formula & symmetry & system & method & result \\
\hline
NiCo2Te4 & I4_1/amd, tetragonal & - & r2SCAN & lattice constant a 7.459 Å; lattice constant c 10.55 Å \\
hexagonal pentatitanium trisilicide & - & vanadium substitutional on silicon, 1/12 substitution & PBEsol & density of states within about 0.4 eV of the Fermi level 0.797 states/eV per atom \\